Computed values

Q: What does HSE06 hybrid DFT give for Ag₄TiSiTe₆ (Cm, #8)?
A: The mean distance from Ti to its 4 nearest neighbours is 2.627 Å and the mean distance from Si to its 4 nearest neighbours is 2.526 Å.